compound; symmetry; experiment; functional; result
Cd2Sn5O9Te2; P1; -; r2SCAN+rVV10; "ρ 6.18 g/cm³; energy above the lowest-energy combination of other phases 27 meV per atom; cohesive energy of the solid 4.37 eV per atom"
monoclinic Al13Co4; C2/m; Al13Co4 (orthorhombic, Pmn21): density 3.962 g/cm³ (single crystal); DFT (r2SCAN); "ρ 4.09 g/cm³; energy above the lowest-energy combination of other phases 5 meV per atom; cohesive energy of the solid 4.20 eV per atom; total density of states (TDOS) at E_F 0.31 per eV per atom"
Zr7N6H2; R-3m; -; DFT (r2SCAN); "ρ 7.01 g/cm³; energy above the lowest-energy combination of other phases 8 meV per atom; cohesive energy of the solid 6.56 eV per atom; total density of states (TDOS) at E_F 0.29 per eV per atom"
Rh2CoO4; Pnma; -; r2SCAN+U; "ρ 7.19 g/cm³; energy above the lowest-energy combination of other phases 99 meV per atom"
MoSiP4; R3m; -; DFT (r2SCAN); "ρ 4.09 g/cm³; energy above the lowest-energy combination of other phases 138 meV per atom; cohesive energy of the solid 4.20 eV per atom"
NaBa4Be2Zr2B6O18Cl3; P42nm; -; DFT (r2SCAN); "ρ 3.83 g/cm³; energy above the lowest-energy combination of other phases 90 meV per atom; cohesive energy of the solid 6.28 eV per atom"
GeSe2; P21/c; "GeSe2 (amorphous): density 4.22 g/cm³; GeSe2 (phase not stated): cohesive energy 3.14 eV per atom (heats of formation)"; r2SCAN+rVV10; "ρ 4.63 g/cm³; energy above the lowest-energy combination of other phases 10 meV per atom; cohesive energy of the solid 3.45 eV per atom"
PdSiSe; Pca21; -; r2SCAN+rVV10; "ρ 6.69 g/cm³; energy above the lowest-energy combination of other phases 119 meV per atom; cohesive energy of the solid 4.47 eV per atom"
orthorhombic GeS; Pnma; density 4.24 g/cm³ (single crystal, 298 K); optB86b-vdW; "ρ 4.26 g/cm³; energy above the lowest-energy combination of other phases 11 meV per atom"
Ni3Cd2O8; C2/m; -; r2SCAN+rVV10; "ρ 6.35 g/cm³; energy above the lowest-energy combination of other phases -50 meV per atom; cohesive energy of the solid 4.20 eV per atom"
Sr5Sb2O2; Ima2; -; r2SCAN+rVV10; "ρ 4.50 g/cm³; energy above the lowest-energy combination of other phases 68 meV per atom; cohesive energy of the solid 4.36 eV per atom"
NaAg3Ti2S6; P31m; -; r2SCAN+rVV10; "ρ 4.49 g/cm³; cohesive energy of the solid 4.19 eV per atom"